Calculated properties

formula  case  method  remark  result
CHCHCHC* → CHCHCH* + C* on Si-terminated tetragonal WSi2(112)  -  harmonic transition-state theory on rev-vdW-DF2  this method missed its lab check on barriers; the surface itself rearranges; the barrier may be too low, as DFT didn't follow the whole path; a much lower path may exist  log10 of the rate constant of the forward reaction in s⁻¹ at 200 °C -4.5; log10 of the rate constant of the forward reaction in s⁻¹ at 300 °C -1.4; log10 of the rate constant of the forward reaction in s⁻¹ at 400 °C 0.8; log₁₀(k_−1/s⁻¹), reverse step, per site with θ = 1 for each reacting adsorbate, T = 300 °C 6.0
the reaction N2H4* → NH2NH* + H* on Mo(110) precovered with 6.2 Br per nm²  1.12 nm² cell  harmonic transition-state theory on rev-vdW-DF2  this method missed its lab check on clean surfaces' barriers  log10 of the rate constant of the forward reaction in s⁻¹ at 200 °C 7.1; log10 of the rate constant of the forward reaction in s⁻¹ at 300 °C 8.1; log10 of the rate constant of the forward reaction in s⁻¹ at 400 °C 8.9; log₁₀(k_−1/s⁻¹), reverse step, per site with θ = 1 for each reacting adsorbate, T = 300 °C -1.3
the reaction cod* → cyclo[CH2CH2CHCHCH2CHCHCH]* + H* on Cu(111)  cod: 1,5-cyclooctadiene  harmonic transition-state theory on optB88-vdW//rev-vdW-DF2  the same calculation in rev-vdW-DF2 missed its lab check on barriers  log10 of the rate constant of the forward reaction in s⁻¹ at 200 °C 1.8; log10 of the rate constant of the forward reaction in s⁻¹ at 300 °C 3.6; log10 of the rate constant of the forward reaction in s⁻¹ at 400 °C 5.0; log₁₀(k_−1/s⁻¹), reverse step, per site with θ = 1 for each reacting adsorbate, T = 300 °C 8.1; base-10 logarithm of the reactive sticking coefficient at 300 °C -5.6
the reaction CHCC* → CH* + C2* on Co(0001)  -  harmonic transition-state theory on optB88-vdW//rev-vdW-DF2  the same calculation in rev-vdW-DF2 missed its lab check on barriers  log10 of the rate constant of the forward reaction in s⁻¹ at 200 °C 1.9; log10 of the rate constant of the forward reaction in s⁻¹ at 300 °C 3.8; log10 of the rate constant of the forward reaction in s⁻¹ at 400 °C 5.1; log₁₀(k_−1/s⁻¹), reverse step, per site with θ = 1 for each reacting adsorbate, T = 300 °C 4.6
reaction Al(CH3)(Cp)* → Al(CH3)* + (Cp)* on Al-terminated Al3Ta(110)  -  harmonic transition-state theory on r2SCAN+rVV10//rev-vdW-DF2  the same calculation in rev-vdW-DF2 missed its lab check on barriers; the saddle has no imaginary mode on a rigid slab  log10 of the rate constant of the forward reaction in s⁻¹ at 200 °C 9.2; log10 of the rate constant of the forward reaction in s⁻¹ at 300 °C 9.8; log10 of the rate constant of the forward reaction in s⁻¹ at 400 °C 10.2; log₁₀(k_−1/s⁻¹), reverse step, per site with θ = 1 for each reacting adsorbate, T = 300 °C 10.2
reaction AlH3(N(CH3)3)* → AlH2(N(CH3)3)* + H* on Al/Sc-terminated Al3Sc(111) precovered with 6.9 Cl per nm²  1.16 nm² cell  harmonic transition-state theory on optB88-vdW//rev-vdW-DF2  the same calculation in rev-vdW-DF2 missed its lab check on clean surfaces' barriers; an adsorbed state may be short-lived; it may split as it lands; may be too fast, as any rise to the separated fragments isn't counted  log10 of the rate constant of the forward reaction in s⁻¹ at 200 °C 10.2; log10 of the rate constant of the forward reaction in s⁻¹ at 300 °C 10.7; log10 of the rate constant of the forward reaction in s⁻¹ at 400 °C 11.1
dissociation of adsorbed CH3C(O)O into adsorbed CH2C(O)O and H on O-precovered Ir(111) (9.7 O atoms per nm²)  1.03 nm² cell  harmonic transition-state theory on RPBE//rev-vdW-DF2  the layer rearranges into a higher form than its reference, and a lower one may exist; the barrier may be too high, as the path starts above the reactants' lowest state; the search may have missed a lower arrangement of the layer  log10 of the rate constant of the forward reaction in s⁻¹ at 200 °C -10.7; log10 of the rate constant of the forward reaction in s⁻¹ at 300 °C -6.8; log10 of the rate constant of the forward reaction in s⁻¹ at 400 °C -4.1; log₁₀(k_−1/s⁻¹), reverse step, per site with θ = 1 for each reacting adsorbate, T = 300 °C 9.4
dissociation of adsorbed B2 into 2 B adatoms on the Si-terminated TaSi2(10-12) surface  -  harmonic transition-state theory on optB88-vdW//rev-vdW-DF2  the same calculation in rev-vdW-DF2 missed its lab check on barriers; the surface itself rearranges; a lower path, on which other bonds change too, may exist  log10 of the rate constant of the forward reaction in s⁻¹ at 200 °C 3.2; log10 of the rate constant of the forward reaction in s⁻¹ at 300 °C 4.9; log10 of the rate constant of the forward reaction in s⁻¹ at 400 °C 6.1; log₁₀(k_−1/s⁻¹), reverse step, per site with θ = 1 for each reacting adsorbate, T = 300 °C 2.0